DFT results

According to hybrid DFT (HSE06), Cu2FeAlSe4 (I-42m) has a calculated least direct gap of 1.25 eV and a calculated band gap with spin-orbit coupling of 1.15 eV.
At the DFT (r2SCAN) level, YV$_{5}$Co$_{3}$ (I4/mmm) shows a net magnetic moment of 0.23 μB per atom.
According to DFT (r2SCAN), LiGdHfO4 (P21/m) has a net magnetic moment of 0.00 μB per atom.
According to DFT (r2SCAN), SrYGaTe$_{4}$ (C2/m) has a calculated band gap of 1.18 eV.
At the DFT (r2SCAN) level, LuTaOs4Sn2 (P4/mmm) shows a volume of 16.8 Å³ per atom.
According to DFT (r2SCAN), YFeBC (Pmc21) has a formation energy of -0.32 eV per atom.
According to r²SCAN+rVV10, CaSiAs$_{2}$S$_{6}$ (C2) has a net magnetic moment of 0.00 μB per atom.
At the DFT (r2SCAN) level, FeIn$_{4}$Si$_{5}$ (P3m1) shows a states at Fermi level of 0.25 per eV per atom.
According to r²SCAN+rVV10, CuNi3V4Te8 (Pm) (remark: the magnetic order is undecided) has a largest atomic moment of 1.70 μB, a magnetisation of 0.17 T, a size of the spin polarisation at Fermi level of 68 % and a lead of parallel spins over the best other order of 0.0 meV per magnetic atom.
At the DFT (r2SCAN) level, Cs$_{5}$KAsI$_{3}$ (Pmc2$_{1}$) (spin-restricted) shows a volume of 54.9 Å³ per atom.
According to DFT (r2SCAN), MnRhIr (P4/mmm) has a net magnetic moment of 0.00 μB per atom.
According to r²SCAN+U, NiCoO$_{2}$ (Pnnm) has a net magnetic moment of 0.00 μB per atom.
According to DFT (r2SCAN), MgAl$_{2}$GeO$_{6}$ (P2$_{1}$/c) has a shear modulus of 92 GPa and a Young's modulus of 233 GPa.
At the DFT (r2SCAN) level, LaAu$_{3}$C$_{3}$ (P2/m) shows a volume of 19.2 Å³ per atom.
At the DFT (r2SCAN) level, Ta$_{2}$PtSn$_{3}$ (P4/mmm) shows a volume of 21.8 Å³ per atom.
According to DFT (r2SCAN), BaCdOS (I$\bar{4}$m2) has a bulk modulus of 63 GPa.
At the DFT (r2SCAN) level, Ti2W3C3 (C2/m) shows a formation energy of -0.49 eV per atom.
At the DFT (r2SCAN) level, Ga$_{2}$TaO$_{3}$ (Pm) shows a volume of 14.8 Å³ per atom.
According to DFT (r2SCAN), CaY$_{2}$Ag$_{2}$O$_{5}$ (P2$_{1}$/c) has a volume of 16.0 Å³ per atom.
According to DFT (r2SCAN), Mn$_{2}$FeCo (P4mm) has a largest atomic moment of 3.42 μB, a magnetisation of 0.00 T, a size of the spin polarisation at Fermi level of 0.00 % and a lead of parallel spins over the best other order of -117 meV per magnetic atom.
At the r²SCAN+rVV10 level, V$_{4}$Mo$_{3}$O$_{19}$ (P2$_{1}$/m) shows a formation energy of -2.29 eV per atom.
According to r²SCAN+U, orthorhombic erbium manganite (remark: 4f moments left out) has a net magnetic moment of 0.80 μB per atom.
At the r²SCAN+U level, Ni2O3 (Ia-3) shows a largest atomic moment of 1.19 μB, a magnetisation of 0.49 T, a size of the spin polarisation at Fermi level of 100 % and a lead of parallel spins over the best other order of 28 meV per magnetic atom.
As measured, AlPO4 (phase not stated) has a formation enthalpy of -1733.8 kJ/mol, or -2.9949 eV/atom (single crystal, 298 K). According to r²SCAN+rVV10, aluminium orthophosphate (Fddd) has a formation energy of -2.84 eV per atom.
At the r²SCAN+rVV10 level, ScNbSe$_{4}$ (P2) shows a formation energy of -1.28 eV per atom.
At the DFT (r2SCAN) level, LaFeSi2 (Cmcm) shows a calculated band gap of 0.00 eV.
At the DFT (r2SCAN) level, MoB$_{2}$O$_{6}$ (Cm) shows a density of 2.99 g/cm³ and a cohesive energy of 6.17 eV/atom.
According to DFT (r2SCAN), Ba2SmMgN3 (Pc) has a density of 5.86 g/cm³ and an energy above competing phases of 99 meV/atom.
In the lab, LiInS2 (Pna21) shows a band gap of 3.56 eV (298 K). At the hybrid DFT (HSE06) level, chalcopyrite LiInS2 (I-42d) shows a calculated least direct gap of 3.31 eV.
According to DFT (r2SCAN), Tb$_{13}$Cr$_{3}$Ge$_{2}$Te$_{12}$ (P4mm) has a gain of a non-collinear order over the lowest collinear one of 0.0 meV per magnetic atom, a gain of a non-collinear order with the crystal held of 0.0 meV per magnetic atom, a gain of a non-coplanar order over the lowest flat or collinear one of 0.0 meV per magnetic atom and a gain of the lowest order found, collinear or not, over the try's own of 0.0 meV per magnetic atom.
At the r²SCAN+U level, KCuFeO$_{2}$F$_{2}$ (P4/nmm) shows a volume of 12.9 Å³ per atom.
According to r²SCAN+rVV10, Ca$_{2}$SnGe$_{5}$Se$_{8}$ (Cmmm) has a formation energy of -0.71 eV per atom.